r2SCAN+rVV10 predicts that Co substituting for Ir (4-fold site) in Hf3Ir5B2 (P4/mbm) (1 in 20) has a ΔE_sub of 0.2 eV.
r2SCAN gives Al substituting for Mg in MgZr9In2 (P4/mmm) (1 in 4) a unit-cell parameter a of 4.464 Å, a c-axis length of 13.37 Å, an average nearest-neighbor distance at the 12-coordinate dopant site of 3.108 Å and a volumetric strain based on volume per atom of -0.607 %.
AM05 predicts that Co substituting for Fe in calcite-type FeBO3 (R-3c) (1 in 8) (remark: doubtful) has a calculated widest band gap in the vicinity of the Fermi level of 0.250 eV.
r2SCAN gives a (110)-oriented film of RaTe (~13 Å thick, outermost Ra replaced by Ba) an ionization potential (IP) of 4.0 eV.